First-principles data

| crystal | space group | case | method | result |
|---|---|---|---|---|
| MoAlB3 | Cm | - | GGA-PBEsol | density of states within about 0.2 eV of the Fermi level 0.070 states/eV per atom |
| In2B2PAs3 | R3m | - | DFT-LDA | formation energy 0.28 eV/atom |
| Cs2RbTaO8 | I-42m | +3% biaxial strain in the (001) plane | DFT-LDA | strain normal to the (001) plane -1.760 % |
| SrLaGaO4 (strontium lanthanum gallate) | I4mm | +1.5% biaxial strain in the (110) plane | HSE06@PBE | computed smallest direct gap 5.370 eV |